1. NiGaF6 (space group R-3), spins alternating (10-11) planes: PBEsol largest atomic spin magnetic moment 0.808 μ_B, relative energy E_rel (FM-initialized state taken as zero) -34.56 meV per Ni atom